Calculations on Sc4AuGeC2 (space group P-6m2, no. 187) with DFT-r2SCAN yield a nearest neighbours (Sc–C) of 2.27 Å, a nearest neighbours (Sc–Au) of 2.92 Å and a nearest neighbours (Sc–Ge) of 2.94 Å.
Calculations on Ca2MnTcN4 (calcium manganese technetium nitride) (space group Pmmn, no. 59) with DFT-r2SCAN yield a nearest neighbours (Tc–N) of 1.81 Å, a nearest neighbours (Mn–N) of 1.97 Å and a nearest neighbours (Ca–N) of 2.37 Å.